Simulation summary

Task: estimate the r²SCAN result for KBa₅Ru₂H₁₃O (P4/m, No. 83).
Answer: formation energy -0.77 eV/atom

Q: What does r²SCAN+rVV10 give for Bi2O2ICl (P4/nmm) (temperature: 300)?
A: The c-axis lattice thermal conductivity at 300 K from the Boltzmann transport equation with r2SCAN is 0.59 W m⁻¹ K⁻¹.

Task: estimate the r²SCAN result for the Ta-Pt-Ga compound TaPtGa (P6₃/mmc, No. 194).
Answer: calculated band gap 0.00 eV

Q: What does r²SCAN+rVV10 give for Rb₂GeSbOS₃I (P2₁, No. 4)?
A: The formation energy is -1.10 eV/atom.

Q: What does Boltzmann equation in PBEsol give for Be₂SiO₄ (R3̄, No. 148) (temperature: 300)?
A: The average phonon thermal conductivity at 300 K from Boltzmann transport with the PBEsol functional is 54.04 W m⁻¹ K⁻¹, the phonon thermal conductivity κph in the direction where it is lowest, from the Boltzmann equation with the PBEsol functional at 300 K is 45.20 W m⁻¹ K⁻¹, the lattice thermal conductivity anisotropy κ_max/κ_min at 300 K (PBEsol, BTE) is 1.59, the average phonon linewidth-to-frequency ratio at 300 K from the Boltzmann transport equation with PBEsol is 0.34 % and the ratio of off-diagonal to total phonon thermal conductivity at 300 K in a PBEsol BTE calculation is 1.59 %.

Q: What does r²SCAN give for RbAsP₂O₇ (C2, No. 5)?
A: The mass density is 3.20 g cm⁻³, the energy relative to competing phases is 41 meV atom⁻¹ and the E_coh per atom is 4.84 eV/atom.

Task: estimate the r²SCAN+rVV10 result for Ca₂YSi₅ (calcium yttrium silicide) (Amm2, No. 38).
Answer: rigidity modulus 53 GPa and Young's modulus (Y) 124 GPa

Q: What does Boltzmann equation in r²SCAN give for AlMoO₄ (aluminum molybdenum oxide) (C2/m, No. 12) (temperature: 300)?
A: The r2SCAN BTE lattice thermal conductivity at 300 K, averaged over x, y and z is 27.27 W m⁻¹ K⁻¹, the κ_lat along the lowest-conductivity axis (T = 300 K, BTE, r²SCAN) is 17.04 W m⁻¹ K⁻¹, the anisotropy factor κ_lat(max)/κ_lat(min) at T = 300 K from the BTE with the r2SCAN meta-GGA is 2.15, the mean phonon Γ/ω at 300 K (r2SCAN BTE) is 1.02 % and the off-diagonal share of the lattice thermal conductivity at 300 K from r2SCAN Boltzmann transport is 2.21 %.

Q: What does rev-vdW-DF2 give for chalcopyrite LiInTe₂ (I4̄2d, No. 122)?
A: The calculated smallest valence-to-conduction band separation at the same k-point is 1.34 eV.
As measured, it has a band gap of 1.5 eV (tetragonal, direct).

Task: estimate the DD-r²SCANH with spin-orbit coupling result for YInS₂ (yttrium indium sulfide) (R3̄m, No. 166).
Answer: calculated band gap 1.79 eV

Task: estimate the r²SCAN result for Sc₃S₂Cl₂ (R3̄m, No. 166).
Answer: mean atomic volume 20.4 Å³ per atom

Q: What does r²SCAN give for Sr₄HgSi (strontium mercury silicide) (P2₁/m, No. 11)?
A: The mass density is 4.49 g cm⁻³, the energy relative to competing phases is 27 meV atom⁻¹, the E_coh per atom is 2.46 eV/atom and the N(EF) is 0.47 per eV per atom.

Task: estimate the r²SCAN result for the Sc-Co-Cd-In compound Sc₄Co₂Cd₂In₃ (P2/m, No. 10) (remark: the magnetic order is undecided).
Answer: highest magnetic moment on any atom 1.25 μ_B, magnetisation μ0M 0.06 T, magnitude of the spin polarization at the Fermi level 4 % and energy of the lowest non-ferromagnetic order relative to the ferromagnetic state 0.0 meV per magnetic atom

Q: What does r²SCAN give for ZnAl2Ge (P4/mmm)?
A: The magnetic moment is 0.00 Bohr magnetons per atom.

Q: What does r²SCAN give for Sr₂Br₃F₁₃(011̄) (P1̄, No. 2)?
A: The surface energy σ is 0.20 J m-2.

Q: What does Boltzmann equation in r²SCAN give for YCo3O6 (C2/m) (temperature: 300)?
A: The r2SCAN BTE lattice thermal conductivity at 300 K, averaged over x, y and z is 31.37 W m⁻¹ K⁻¹, the r2SCAN phonon thermal conductivity κph in the direction of poorest heat conduction at 300 K is 14.83 W m⁻¹ K⁻¹, the κL,max/κL,min (r2SCAN, 300 K) is 3, the mean phonon Γ/ω (r2SCAN, 300 K) is 0.5 % and the off-diagonal share of the lattice thermal conductivity at 300 K from r2SCAN Boltzmann transport is 0.86 %.

Q: What does r²SCAN give for TlBO2 (P41)?
A: The mass density is 6.35 g cm⁻³, the energy relative to competing phases is -7 meV atom⁻¹ and the E_coh per atom is 5.46 eV/atom.

Q: What does r²SCAN give for LiCu2O3 (Pmmn)?
A: The formation energy is -1.08 eV/atom.

Task: estimate the r²SCAN result for ordered Cd₀.₅Zn₀.₅P₂ (Cc, No. 9).
Answer: rigidity modulus 34 GPa and Young's modulus (Y) 87 GPa

Task: estimate the a learned potential, on a structure that the potential relaxed and DFT didn't result for CaHoRuH₆ (calcium holmium ruthenium hydride) (F4̄3m, No. 216).
Answer: volume of the MLFF-optimized structure without DFT optimization 9.73 Å³ per atom, MLFF formation energy E_form of the MLFF-optimised structure without DFT re-optimisation -0.571 eV/atom and MLIP energy above competing phases (MLIP-relaxed structure, no DFT relaxation) 52 meV atom⁻¹

Q: What does DFT-LDA give for Y₂AsBr₂ (R3̄m, No. 166)?
A: The mean atomic volume is 26.1 Å³ per atom.

Q: What does HSE give for Na₂LiTaNb₂O₆ (R3m, No. 160)?
A: The calculated band gap is 2.09 eV.

Task: estimate the HSE result for MgGeAsP (I212121).
Answer: calculated band gap 1.96 eV

Task: estimate the r²SCAN result for the (106) surface of Rb3Zn4As4Br (Amm2).
Answer: surface energy σ 0.32 J m-2